Calculations on CoAgSnSb (Pmn21, orthorhombic) (on the lattice of CoAgGaSb) with DFT (PBEsol) yield a density of electronic states g(E) within roughly 0.2 eV on either side of the Fermi level of 0.715 states/eV per atom.
Calculations on L12 NbZn3 with DFT (PBE) yield a density of electronic states g(E) within roughly 0.2 eV on either side of the Fermi level of 0.360 states/eV per atom and a ⟨v_F⟩ of 5.331 10⁵ m/s.
Calculations on SbTe3 (R3m, rhombohedral) with DFT (PBEsol) yield a density of electronic states g(E) within roughly 0.2 eV on either side of the Fermi level of 0.638 states/eV per atom.
Calculations on HfTa3C4 (C2/m) with r2SCAN meta-GGA yield a density of electronic states g(E) within roughly 0.2 eV on either side of the Fermi level of 0.274 states/eV per atom.